monoclinic Li$_2$SiS$_3$ (Cc)
functional: PBEsol
static dielectric constant: 7

zinc-blende ZnSe (F-43m)
functional: LDA
transverse speed of sound in a polycrystal: 2.365 km/s
elastic Debye temperature: 282.3 K
observed: transverse speed of sound = 2.46 km/s, Debye temperature = 271 K (zincblende, calorimetric, low-temperature limit)

W5Ag (Cmmm), +2% biaxial strain in the (001) plane, other dimensions held
functional: HSE06
lowest optical phonon at the zone centre (negative if imaginary): -54.09 cm⁻¹

cubic GaCo$_2$Fe (Fm-3m), (001) biaxial strain, ε = +1.6%
functional: HSE03
remark: without LO-TO splitting
highest zone-center phonon frequency: 254 cm⁻¹